DFT results

| Compound | System | Functional | Remark | Result |
|---|---|---|---|---|
| an isolated pair of neutral P and Rb atoms | lowest electronic state found, spin-unrestricted | scalar-relativistic r2SCAN | - | excess of α over β electrons at an interatomic distance of 1.8 Å 0.00; excess of α over β electrons at an interatomic distance of 2 Å 0.00; excess of α over β electrons at an interatomic distance of 2.2 Å 2; excess of α over β electrons at an interatomic distance of 2.4 Å 2; excess of α over β electrons at an interatomic distance of 2.6 Å 2 |
| Fe + Te system (two neutral atoms in free space) | lowest electronic state found, spin-unrestricted | scalar-relativistic ωB97M-V | unlike r2SCAN's | excess of α over β electrons at an interatomic distance of 1 Å 0.00; excess of α over β electrons at an interatomic distance of 1.5 Å 4 |
| Co + Se system (two neutral atoms in free space) | lowest electronic state found, spin-unrestricted | scalar-relativistic MP2 | less sure, as one determinant describes the pair poorly; unlike r2SCAN's | excess of α over β electrons at an interatomic distance of 2 Å 1 |
| Si + Pd system (two neutral atoms in free space) | lowest electronic state found, spin-unrestricted | scalar-relativistic Hartree-Fock | unlike r2SCAN's | excess of α over β electrons at an interatomic distance of 0.9 Å 4; excess of α over β electrons at an interatomic distance of 1.4 Å 2; excess of α over β electrons at an interatomic distance of 1.5 Å 2; excess of α over β electrons at an interatomic distance of 1.6 Å 2; excess of α over β electrons at an interatomic distance of 1.8 Å 2; excess of α over β electrons at an interatomic distance of 2 Å 2 |